Computed values

According to PBEsol, layered hexagonal Al0.75Sc0.25N doped with 16.7 cat% Y, held flat (ε_xx = ε_yy = +2% referred to the wurtzite phase's (0001) plane, one SQS realization, Al28Sc12Y8N48) (remark: not checked against measurements) has a relative energy (wurtzite film = 0) of 100.6 meV per formula unit.

According to RPBE//r2SCAN+rVV10, the reaction toluidine → C7H8N* + H* (by N-H scission; toluidine = p-toluidine) on bare Ru(0001) surface (1.01 nm² surface unit cell) (remark: not checked against measurements) has an adsorbed-product state energy with respect to the isolated reactants (with annealing of the surface) of -0.75 eV.

At the r2SCAN-D4//ωB97X-D3(BJ) level, gaseous AlF3(PMe3) (name: trifluoro(trimethylphosphine)aluminium) (remark: not checked against measurements) shows an IE_v of 10.15 eV and an adiabatic ionisation potential (AIP) for forming the cation as weakly bound fragments of 8.86 eV.

According to PW6B95-D3(BJ)//ωB97X-D3(BJ), the formation of NbF4 and SiCl3F from NbF5 and SiCl3 via gas-phase abstraction (remark: the same calculation in ωB97M-V missed its lab check on activation energies) has an enthalpy barrier at 298 K with respect to the free reactants on the doublet potential energy surface of 0.9 kJ/mol.

At the HSE06 ΔSCF on r2SCAN+rVV10 geometries level, a C atom (bonded to 3 H and Si; one of 3 alike) of intact adsorbed SiMe3Cl on clean α-Al2O3(0001) (θ = 0.73 nm⁻²) (remark: its lab check passed, but had no case like this; at best metastable, as a reacted form is lower) shows a C 1s BE (vs. E_vac of the adsorbate-free surface, one-point calibration to experiment) of 289.79 eV.

At the transition-state theory on rev-vdW-DF2//r2SCAN+rVV10 (no better than guessing on published processes) level, the initial uptake of Mo(CO)6 after the inhibitor hexafluoroacetylacetone (enol) (100 Pa; a full layer wherever it stays) on bare W(110) versus amorphous Si3N4 with 4.3 NH2 and 4.3 NH per nm² (precursor at 10 Pa) (remark: this method missed its lab check on sticking probabilities; first steps on ideal surfaces, not a film's selectivity; one patch of a glass that a learned potential made; the limits are for a further step that takes 1 s or no time; the slab has a lower form; this approach missed its lab check on selectivity; uptake on W(110) is rough) shows a lower limit of log10 of the uptake-rate ratio W(110)/Si3N4 at 250 °C of 6.5, a lower limit of log10 of the uptake-rate ratio W(110)/Si3N4 at 350 °C of 5.1, an upper limit of log10(R_W(110)/R_Si3N4) for uptake at 250 °C of 8.1 and an upper limit of log10(R_W(110)/R_Si3N4) for uptake at 350 °C of 6.6.

At the r2SCAN+rVV10 level, the etch step CH3Cl(g) → CH3 (on 3 Cu) + Cl (on 3 Cu) (CH3Cl breaking its C-Cl bond) on bare Cu(111) (0.88 nm² cell) shows a transition-state Bader charge of the reacting C atom of -0.03 e and a transition-state Bader charge of the reacting Cl atom of -0.46 e.

According to rev-vdW-DF2, the decomposition of surface-bound CH2CO to surface-bound CH2C and oxygen adatom on Ni(111) has a r(C···O) of the scissile bond in the transition structure of 1.80 Å, a magnitude of the imaginary vibrational wavenumber at the saddle point, slab kept rigid of 511 cm^-1, a net adsorbate charge at the transition state from Bader analysis of -0.94 e and a zero-point energy contribution to the forward activation barrier of -0.03 eV.

At the r²SCAN level, c-Si (Fd-3m) containing 1.5×10²¹ Ga atoms per cm³ on lattice sites (3.12 at.%) (non-SOC calculation, ordered array of neutral impurities, host at its undoped r2SCAN lattice constants) (remark: the same calculation in HSE06 missed its lab check) shows a calculated E_g(charged) − E_g(neutral) for the undoped host with as many holes in jellium of 0.032 eV, a hole effective mass from the plasma frequency (undoped host in jellium, same p) of 0.396 m_0 and an unscreened plasma energy of the pristine host with as many holes and a uniform compensating background charge of 2.32 eV.

At the r²SCAN level, Ca1 Sn1 (Cmcm, No. 63) (crystal structure from r2SCAN, cell edges c, a, b in order of increasing length) shows a resistivity–mean free path product for transport along a, constant-λ approximation of 30.6 ×10⁻¹⁶ Ω m², a resistivity–mean free path product for transport along b, constant-λ approximation of 47.0 ×10⁻¹⁶ Ω m², a ρλ along the c axis at constant λ of 24.6 ×10⁻¹⁶ Ω m² and a ρλ (constant λ, from direction-averaged σ) of 31.7 ×10⁻¹⁶ Ω m².

At the B3LYP-D4/C-PCM level, the second transition state in the aqueous cleavage of the Ga-Sb bond of GaCl2(H2O)-SbH2 (a cluster model of GaSb) by water (3 further explicit waters, in pure water, hydrolysis; at this point: Ga-Sb breaks) shows a length of the Ga–Sb bond to the leaving group of 3.025 Å and an imaginary-mode frequency ν_i (magnitude) of 73 cm^-1.

At the scalar-relativistic LDA level, an isolated pair of neutral Ti and Nb atoms (lowest electronic state found, classical scattering by the repulsive part of the potential, by centre-of-mass energy) (remark: not checked against measurements) shows a momentum-transfer cross section at 100 eV of 3.66 Å², a momentum-transfer cross section at 300 eV of 2.37 Å², a momentum-transfer cross section at 1000 eV of 1.31 Å² and a momentum-transfer cross section at 3000 eV of 0.654 Å².